First-principles data

formula	space group	case	theory	result	measured
Zr3SiO8	R-3m	-	MACE-MPA-0 (machine-learned potential)	E_form -3.03 eV per atom	-
CdTiO2S	P4/mmm	cell parameters taken from PbTiO2S	PBE	nearest-neighbor distance averaged over all atoms 2.250 angstrom; average of the 4 shortest interatomic distances from the Cd site 2.805 angstrom	-
In2PSb	R3m	pressurized to 4 GPa	PET-OMat-S (machine-learned potential)	volume 29.0 A^3/atom	-
Sc2H3P3O9	P63/m	-	HSE06	calculated smallest direct gap 6.713 eV	-
SnSi4C5	Imm2	ε_biax = -1% in the (001) plane	PBEsol	length of lattice vector a 3.135 angstrom; unit-cell edge length b 15.75 angstrom; cell length c 4.520 angstrom; calculated density 4.333 g/cm3; nearest-neighbor distance averaged over all atoms 1.897 angstrom; shortest center-to-vertex distance in the Sn coordination polyhedron 2.101 angstrom	-
Rh-Co-Pt-Al compound RhCoPtAl3	P4mm	-	PET-OMat-S (machine-learned potential)	G_VRH 57.25 GPa; Young's modulus (Voigt–Reuss–Hill average) 155.1 GPa; elastic stiffness c11 203.1 GPa; elastic stiffness c12 160.1 GPa; elastic stiffness c13 163.7 GPa; elastic stiffness c33 225.9 GPa	-
fcc Ti	-	-	vdW-DF	electronic DOS in a window of about ±0.2 eV centered on the Fermi energy 1.782 states/eV per atom; average Fermi velocity 3.317 10⁵ m/s; G_VRH 34.10 GPa; Young's modulus (Voigt–Reuss–Hill average) 92.35 GPa; elastic stiffness c11 126.2 GPa; elastic stiffness c12 95.01 GPa	Ti (P63/mmc): shear modulus 45 GPa (polycrystal, 298 K, commercial purity, grade 1, typical, torsion), Young's modulus 106 GPa (tensile)
silver gold gallium antimonide (Ag3Au3GaSb)	R3m	-	PBEsol	E_form 0.01 eV per atom	-